| compound | space group | method | remark | Ga2Al2P3As–In2Al2P3As mixing energy (Pm endmembers as reference) [meV atom⁻¹] |
|---|---|---|---|---|
| In3GaAl4P6As2 | Pm | PBE+D3 | doubtful: it includes the strain energy of another functional's geometry | 9.070 |